Compound	Symmetry	Case	Theory	Result
ilmenite-type MgMnO₃	-	-	hybrid DFT (HSE06)	net moment 0.00 μB/atom
Ti₃C₂H	R3m	-	DFT (r2SCAN)	density 4.56 g/cm³; energy above competing phases 17 meV/atom; cohesive energy 6.15 eV/atom; states at Fermi level 0.38 per eV per atom
Ba₃AlF₉	Pnma	-	diffusion Monte Carlo on cohesion (with LDA's fixed nodes)	cohesive energy by diffusion Monte Carlo 5.42 eV per atom
antifluorite sodium oxide	-	non-spin-polarized	DFT (r2SCAN)	computed least direct gap 2.62 eV
IrCuB	Fdd2	-	DFT (r2SCAN)	net moment 0.00 μB/atom
Mg₂Ni₇	C2/m	(20-1) surface	DFT (r2SCAN)	surface energy 1.85 J/m2
HgAu₂SiS₄	I-42m	-	DFT (r2SCAN)	net moment 0.00 μB/atom
CaCuAs	P63/mmc	(10-12) surface	r²SCAN+rVV10	ionization energy 3.42 eV
Cu₂Ga₂Te₃S	C2	-	r²SCAN+rVV10	density 5.76 g/cm³; energy above competing phases 29 meV/atom; cohesive energy 3.50 eV/atom
monoclinic indium vanadate	C2/m	(110) surface	DFT (r2SCAN)	ionization energy 7.07 eV
FeSi2	Fm-3m	-	DFT (r2SCAN)	net moment 0.00 μB/atom
AuTaS2	P-6m2	-	DFT (r2SCAN)	volume 18.6 Å³/atom
Fe₄Si	I4/m	-	DFT (r2SCAN)	density 7.19 g/cm³; energy above competing phases 61 meV/atom; cohesive energy 4.79 eV/atom; states at Fermi level 0.47 per eV per atom
KTi₁₂Se₁₆	P-1	-	DFT (r2SCAN)	volume 21.3 Å³/atom
MgNi₂O₃	I4/mmm	-	DFT (r2SCAN)	largest atomic moment 1.58 μB; magnetisation 0.00 T; lead of parallel spins over the best other order -149 meV per magnetic atom
dipotassium imidodisulfate	C2/c	-	hybrid DFT (HSE06)	computed band gap 7.16 eV